Formula; Symmetry; System; Theory; Remark; Result
FeCo3Si2; C2/m; -; PBEsol; -; "shortest distance from Co to its first shell of neighbours 2.250 Å; longest distance from Co to its first shell of neighbours 2.825 Å"
GdCoPb5; P4/mmm; under biaxial strain of +2% in the (001) plane, other dimensions fixed; HSE06; -; calculated band gap 0.00 eV
FeCo2Ni2; R3m; ε_biax = +1.5% in the (0001) plane; HSEsol; doubtful: the cells may be in different spin or electronic states, so their differences needn't come from the stated change; magnetic moment 1.71 μB per atom
C18H19Br2FeN6O3S2; Cc; -; RS-DDH; -; calculated band gap 2.62 eV
Sr3CaO12; C2; sheared by +5.4% between the [010] and [001] axes; GLLB-SC; -; electron effective mass 2.13 electron masses
C8H8Br4; P21/c; ε_biax = +2.25% in the (001) plane; r2SCAN+D3(BJ); -; "hole mass (harmonic mean over directions) 1.641 m_e; energy relative to the unstrained cell 0.884 meV/atom; mean in-plane stress, positive in tension 0.436 GPa"
Ni7Cu2; P-31m; at 12 GPa; HSE06; doubtful: the cell isn't fully relaxed; calculated band gap 0.00 eV
FePd6Ni2; Fmmm; ε_biax = +1.2% in the (001) plane; BEEF-vdW; -; "density of states within about 0.2 eV of the Fermi level 0.869 states/eV per atom; spin polarisation near the Fermi level -59.83 %; largest spin moment on one atom 3.172 μB"
SrTlO6I; P312; -; MN15-L; -; electron effective mass 0.38 electron masses
Mn6SiGeC2; I-42m; ε_biax = +3% in the (001) plane; HSE06; doubtful: it relaxed to a cell whose proportions differ from the given one's by over 8%; calculated band gap 0.00 eV
K2SBr3Cl3; Fmm2; -; r2SCAN; -; "lattice constant a 9.949 Å; lattice constant b 10.13 Å; lattice constant c 10.10 Å; density 2.979 g/cm³; mean distance to the nearest neighbour 2.652 Å"
ScGaMgO4; R3m; -; PBEsol; -; "density 4.282 g/cm³; mean distance to the nearest neighbour 1.971 Å; lattice constant a 3.299 Å; lattice constant c 25.05 Å; mean distance from the Sc site to its 6 nearest neighbours 2.148 Å"